Computed values

VTi$_2$GeSi$_5$ (I4mm) was studied in PET-OMat-S (machine-learned potential), where its volume equals 14.2 Å³/atom.